Simulation summary

Q: What does MACE-MPA-0 (machine-learned potential) give for AgPO3 (R3m) (remark: doubtful: it includes the strain energy of another functional's geometry)?
A: The energy of formation is -1.37 eV/atom.

Q: What does PET-OMat-S (machine-learned potential) give for Ge3Sn (P-4m2)?
A: The volume is 27.0 Å³/atom.

Q: What does DFT-LDA give for B4NPAs2 (Pmm2)?
A: The volume is 14.7 Å³/atom.

Task: estimate the DFT (PBEsol) result for a 2D sheet of ZrSnS4.
Answer: lattice constant a 3.625 Å, lattice constant b 6.370 Å, mean distance to the nearest neighbour 2.545 Å and height between the outermost atoms 2.931 Å

Q: What does HSE06@PBE give for Y2TaNbO8 (C222) (at 3 GPa)?
A: The computed band gap is 4.05 eV.

Q: What does DFT (PBEsol) give for CdZn2S2Se (I-4m2) ([100] axis strained uniaxially by -1%) (remark: without LO-TO splitting)?
A: The top optical phonon is 309 cm-1.

Q: What does optB88-vdW give for InAl2BN4 (Cm) (remark: doubtful)?
A: The hole mass (harmonic mean over directions) is 0.861 m_e.

Task: estimate the DFT (PBEsol) result for Mn2PtPd (Pmmm) (remark: not the ground state; doubtful).
Answer: mean Fermi velocity 5.695 10⁵ m/s

Task: estimate the revTPSS result for ZrWHf2N4 (P-3m1) (remark: doubtful: it includes the strain energy of another functional's geometry).
Answer: energy of formation -1.11 eV/atom

Task: estimate the PET-OMat-S (machine-learned potential) result for Ga3AlSb2As2 (P3m1) (remark: without LO-TO splitting).
Answer: top optical phonon 343 cm-1

Q: What does DFT (PBE) give for cubic strontium ferrate(IV) (ferromagnetically ordered)?
A: The volume is 11.4 Å³/atom.

Q: What does DFT (PBEsol) give for Pb6SnS7 (R-3)?
A: The energy of formation is -0.54 eV/atom.

Q: What does DFT (PBEsol) give for In3Ga3NAs5 (Pm)?
A: The shortest distance from N to its first shell of neighbours is 1.958 Å and the longest distance from N to its first shell of neighbours is 2.303 Å.

Task: estimate the MACE-MPA-0+D3(BJ) (machine-learned potential) result for NaBaZrBiO6 (P4/nmm).
Answer: energy of formation -2.39 eV/atom

Q: What does SevenNet-l3i5 (machine-learned potential) give for Ti2MoN3 (Immm)?
A: The volume is 9.8 Å³/atom.

Q: What does DFT (PBEsol) give for Ti2PdZn (P4/mmm)?
A: The density of states within about 0.2 eV of the Fermi level is 1.043 states/eV per atom and the mean Fermi velocity is 2.732 10⁵ m/s.